Sc$_3$BiO$_4$S$_2$ (#38) by GGA-PBEsol → hole effective mass (harmonic mean over directions) 1.265 mₑ
Co$_3$Cu (#221), (111) slab, 8.2 Å thick layer by GGA-PBE → maximum site-projected spin moment 1.776 μ_B
hcp nickel, (0001) slab, 4.0 Å thick layer by GGA-PBEsol → net spin moment 0.70 μ_B/atom
ordered Mg$_{0.8}$Zn$_{0.2}$O (#166) by HSE03 → calculated maximum gap around the Fermi energy 4.756 eV, calculated energy gap between occupied and unoccupied states 4.756 eV
Lu$_3$ScGa$_2$Al$_2$O$_{12}$ (#146) by GGA-PBE → theoretical density 7.240 g/cm³, average nearest-neighbor distance 1.976 angstrom, a 5.284 angstrom, length of lattice vector c 27.18 angstrom, mean bond length at the Sc site for 6-fold coordination 2.155 angstrom
ZrTa$_4$C$_5$ (#12), neutral $\mathrm{V_{Ta}}$ (site 1 of 2), 30-atom supercell, elemental reference states by GGA-PBEsol → formation enthalpy 5.17 eV
In$_4$GaAs$_2$Sb$_3$ (#160), (11$\bar{2}$0) slab, 6.8 Å thick layer by revPBE+D3(BJ) → electron affinity (EA) 4.25 eV
InGaAl2Sb4 (Cm), (010) surface, 6.6 Å film by r²SCAN (remark: doubtful: it includes the strain energy of another functional's geometry) → surface energy σ 0.59 J m⁻²
GeSb2Se4 (R3m), sheet, 2 layers by revPBE (remark: doubtful) → work function 4.53 eV
In$_4$AlP$_4$Sb (#82) by GGA-PBEsol → conduction-band effective mass 0.06 mₑ
HgZnSeTe (P3m1), Sb substituting for Te, 1 in 9 by GGA-PBEsol → substitution energy E$_{sub}$ 0.77 eV
Ga4Bi3Sb (I4mm) by optB86b-vdW → density of states N(E) averaged over approximately E$_F$ ± 0.4 eV 0.348 states/eV per atom
HfTaSi (#69), (110) slab, 6.7 Å thick layer by GGA-PBE → average nearest-neighbor distance 2.655 angstrom, slab thickness between the outermost nuclei 5.477 angstrom, smallest interatomic separation 2.581 angstrom
Ge3Si3N8 (P-6) by GGA-PBEsol (remark: doubtful) → ΔH$_f$ -0.65 eV/atom
ordered In$_{0.5}$Al$_{0.5}$N (#31), (010) slab, 17.7 Å thick layer by RPBE+D3 → work function 4.83 eV
Zn2SeTe (R3m), (11-20) surface, 4.1 Å film by PBE+D3 (remark: doubtful: it includes the strain energy of another functional's geometry) → surface energy σ 0.45 J m⁻²
wurtzite boron phosphide, (11$\bar{2}$0) slab, 6.3 Å thick layer by LDA → average nearest-neighbor distance 1.874 angstrom, slab thickness between the outermost nuclei 4.829 angstrom, smallest interatomic separation 1.844 angstrom
SnGe (P63mc), (10-10) surface, 7.4 Å film, hydrogen-capped by GGA-PBE → ionization potential 4.57 eV
Zr$_3$Cu$_2$Zn (#227), neutral $\mathrm{O_{i}}$, 24-atom supercell, elemental reference states by LDA (remark: doubtful: it includes the strain energy of another functional's geometry) → formation enthalpy -7.02 eV
VP2O7 (P21) by PBE+U → net spin moment 0.10 μ_B/atom
YSc2In2N5 (C2/m) by GGA-PBE → a 10.82 angstrom, unit cell dimension b 3.324 angstrom, length of lattice vector c 8.117 angstrom, theoretical density 6.213 g/cm³, average nearest-neighbor distance 2.288 angstrom, conventional-cell β 118.9 degrees
Ga2NAs (P3m1), Ge substituting for As (site 1 of 4), 8.33% Ge by GGA-PBE → a 3.629 angstrom, length of lattice vector c 24.27 angstrom, average distance from the dopant site to its 4 nearest neighbors 2.374 angstrom, ΔV$_{atom}$/V$_{atom}$ -0.348 %
CsAsF6 (R-3), (11-20) surface, 7.4 Å film by HSE06@PBE → calculated band gap 8.31 eV
hexagonal zinc sulfide, (10$\bar{1}$0) slab, 13.1 Å thick layer by HSE06@PBE → electron affinity (EA) 3.29 eV; vs experiment: ZnS (zincblende, F-43m): electron affinity = 3.9 eV